HfFe6Sn6 (space group P6/mmm)
functional: PBEsol
remark: not the ground state
volume: 16 Å³ per atom

chromium diphosphide (CrP2), (100) film, thickness: approx. 7 Å
functional: HSE06
computed band gap: 0.0 eV

La3RhAl3Ge2 (space group P-62m)
functional: r²SCAN+D3(BJ)-ATM+SOC
computed band gap: 0.0 eV

Al3CuZr3Si2 (space group P-62m)
functional: PBEsol
density of states within about 0.2 eV of the Fermi level: 0.387 states/eV per atom
shear modulus (Hill average): 80.43 GPa
Young's modulus (Hill average): 201.6 GPa
elastic constant C11: 224.2 GPa
elastic constant C12: 97.51 GPa
elastic constant C13: 91.79 GPa

chalcopyrite AgAlS2 (space group I-42d), Bi substituting for S, 1 in 16
functional: DD-RSH-CAM
computed gap between filled and empty levels: 1.384 eV
net spin moment of the cell: 1 μB
largest spin moment on one atom: 0.275 μB

CoMo3Fe3 (space group I4mm)
functional: PBEsol
density of states within about 0.4 eV of the Fermi level: 1.112 states/eV per atom
spin polarisation near the Fermi level: -2.73 %
largest spin moment on one atom: 1.893 μB
energy of mixing from Fe6Co and Mo6Co in the I4/mmm structure: 105.9 meV/atom

FeV3Nb2 (space group P63/mmc), (10-10) surface, 8.6 Å thin film
functional: r²SCAN+rVV10
density of states within about 0.2 eV of the Fermi level: 1.187 states/eV per atom

BNbO4 (space group F-43m), (110) surface, 8.1 Å thin film
functional: vdW-DF2
remark: doubtful: it includes the strain energy of another functional's geometry
surface energy: 2.0 J/m²

PtRh (space group I41/amd), (110) surface, 9.5 Å thin film
functional: PBEsol
work function: 5.1 eV

VGa2Al8 (space group P-1), (001) surface, 20.8 Å film
functional: LDA
remark: doubtful: it includes the strain energy of another functional's geometry
surface energy: 1.1 J/m²

Bi3Sc8SbS4 (space group Fmm2)
functional: PET-OMAD-S (machine-learned potential)
shear modulus (Hill average): 41.82 GPa
Young's modulus (Hill average): 105.4 GPa
highest zone-centre vibration of the computed cell: 280.1 cm⁻¹
energy of mixing from Sc2SbS and Sc2BiS in the Pmmn structure: 2.058 meV/atom
Poisson's ratio (Hill average): 0.260
longitudinal speed of sound in a polycrystal: 4.663 km/s

In2CuNiPd (space group P3m1)
functional: MACE-MPA-0 (machine-learned potential)
elastic constant C44: 21.26 GPa
Poisson's ratio (Hill average): 0.378

ordered SnSe0.5Te0.5 (space group Pmm2)
functional: PBEsol
volume: 29 Å³ per atom

RbLi2F3 (space group I4/mmm), (100) surface, 7.7 Å film
functional: HISS
electron affinity: 0.7 eV

Zr2PtPdGa2 (space group P-6m2), (11-20) surface, 11.2 Å film
functional: r²SCAN
density of states within about 0.2 eV of the Fermi level: 0.671 states/eV per atom

Cu3Ni2Pt (space group Cm), neutral O interstitial (O_i), 36 atoms/cell
functional: r²SCAN
density of states within about 0.4 eV of the Fermi level: 0.963 states/eV per atom